DFT results

Q: What does transition-state theory on HSE06-D3(BJ)//r2SCAN+rVV10 give for the reaction O-SiH(NMe2)2* → O-SiH2(NMe2)* + MeN=CH2 (β-hydride elimination; following O-H* + SiH(NMe2)3 → O-SiH(NMe2)2* + HNMe2; the grafted Si is bonded to one O of the surface) on amorphous SiO2 with 4.1 OH per nm² (1.45 nm² cell) (remark: not checked against measurements; one patch of a glass that a learned potential made)?
A: The log10 k (k in s⁻¹) at 100 °C is -29.1, the log10 k (k in s⁻¹) at 200 °C is -20.4, the log10 k (k in s⁻¹) at 300 °C is -14.8 and the log10 k (k in s⁻¹) at 400 °C is -10.8.

Task: estimate the transition-state theory on RPBE//r2SCAN+rVV10 result for the reaction BH2* → BH* + H* (decomposition of an adsorbed fragment; the group's H moves to a surface Si atom that is three or more bonds from its site, and its B atom bonds to a surface Si atom that is two bonds from its site) at neighbouring atoms of two dimers in one row (Si-BH2 and Si-H) on otherwise uncovered silicon (001) surface with 2×1 periodicity (2.36 nm² cell) (remark: r2SCAN+rVV10 missed its lab check on barriers; a state with two lone dangling bonds may have a lower, spin-polarized form; the reference surface isn't in its lowest form; the surface rearranged as it relaxed).
Answer: log10 k (k in s⁻¹) at 400 °C 3.5, log10 k (k in s⁻¹) at 600 °C 5.7, log10 k (k in s⁻¹) at 800 °C 7.1 and log10 k (k in s⁻¹) at 1000 °C 8.1

Task: estimate the transition-state theory on rev-vdW-DF2//r2SCAN+rVV10 result for the reaction N-H* + SiMe3(NHSiMe3) → N-SiMe3* + SiMe3(NH2) (first ligand exchange) on β-Si3N4(0001) with 6.0 NH2 and 6.0 NH per nm² (1.50 nm² cell) (remark: r2SCAN+rVV10 missed its lab check on barriers).
Answer: log10 of the rate constant in s⁻¹ from the adsorbed state at 100 °C -15.9, log10 of the rate constant in s⁻¹ from the adsorbed state at 200 °C -10.1, log10 of the rate constant in s⁻¹ from the adsorbed state at 300 °C -6.4 and log10 of the rate constant in s⁻¹ from the adsorbed state at 400 °C -3.8

Task: estimate the transition-state theory on r2SCAN+rVV10 result for the reaction O-H* + InCl3 → O-InCl2* + HCl (first ligand exchange) on hydroxylated rutile-phase SnO2(110) bearing 4.7 terminal and 4.7 bridging OH groups per nm² (1.29 nm² cell) (remark: this method missed its lab check on barriers; other bonds change too; sensitive to the slab's thickness; the products lie above the transition state).
Answer: log10 of the rate constant in s⁻¹ from the adsorbed state at 100 °C -0.6, log10 of the rate constant in s⁻¹ from the adsorbed state at 200 °C 2.2, log10 of the rate constant in s⁻¹ from the adsorbed state at 300 °C 4.0 and log10 of the rate constant in s⁻¹ from the adsorbed state at 400 °C 5.3

Task: estimate the transition-state theory on HSE06-D3(BJ)//r2SCAN+rVV10 with a CCSD(T) cluster correction result for the reaction SiH3* + H* → SiH2* + H2(g) (elimination from an adsorbed fragment; the group's H leaves with the other site's H) at two bonded surface atoms (Ge-SiH3 and Ge-H) on otherwise H-terminated Si(110) (1.25 nm² cell) (remark: not checked against measurements; may be too high, as the path was followed without spin).
Answer: log10 k (k in s⁻¹) at 400 °C -6.2, log10 k (k in s⁻¹) at 600 °C -1.8, log10 k (k in s⁻¹) at 800 °C 1.0 and log10 k (k in s⁻¹) at 1000 °C 2.8

Task: estimate the transition-state theory on r2SCAN+rVV10 result for the reaction SnH3* → SnH* + H2(g) (elimination from an adsorbed fragment; the group's H leaves with one of its own H atoms) at the two atoms of one dimer (Ge-SnH3 and Ge-H) on otherwise H-passivated Ge(001)-2×1 surface (2.56 nm² cell) (remark: not checked against measurements; a higher saddle may lie on the way; a lower path may exist; the surface rearranged as it relaxed).
Answer: log10 k (k in s⁻¹) at 300 °C 1.3, log10 k (k in s⁻¹) at 400 °C 3.1 and log10 k (k in s⁻¹) at 500 °C 4.3

Task: estimate the transition-state theory on r2SCAN+rVV10 result for the ligand transfer F* + AlCl(CH3)2 → Cl* + AlF(CH3)2, which hands Cl to a top Hf atom (originally bonded to 5 F and 1 O) on amorphous HfO2 (6.7 F nm⁻²) (1.19 nm² cell) (remark: this method missed its lab check on barriers; a higher saddle may lie on the way; a lower path may exist; one patch of a glass that a learned potential made; the barrier may be largely the molecule's release from another site; the products lie above the transition state; the surface is metastable, as it has a lower form).
Answer: log10 of the rate constant (s⁻¹) from the adsorbed state at 150 °C 4.0, log10 of the rate constant (s⁻¹) from the adsorbed state at 250 °C 5.6 and log10 of the rate constant (s⁻¹) from the adsorbed state at 350 °C 6.7

Task: estimate the transition-state theory on r2SCAN+rVV10 result for the reaction SiH3* + H* → SiH2* + H2(g) (elimination from an adsorbed fragment; the group's H leaves with the other site's H, and its Si atom bonds to that site) at an atom of a step's edge and a top atom bonded to it (Si-SiH3 and C-H) on H-covered 4H-SiC(000-1) with bilayer steps, apart from the reacting sites (2.62 nm² cell) (remark: not checked against measurements).
Answer: log10 k (k in s⁻¹) at 1100 °C -0.4, log10 k (k in s⁻¹) at 1350 °C 1.7 and log10 k (k in s⁻¹) at 1600 °C 3.2